Calculated properties

Crystal, Symmetry, Functional, Lattice parameter c [Å], Mass density [g/cm³], ⟨d_NN⟩ [Å], Mean nearest-neighbour (NN) distance of sulfur for a coordination number of 2 [Å], experiment
S, C2, PBE+D3(BJ), 4.411, 2.233, 2.077, 2.077, "S (phase not stated): density 2 g/cm³ (293 K, roll sulfur)"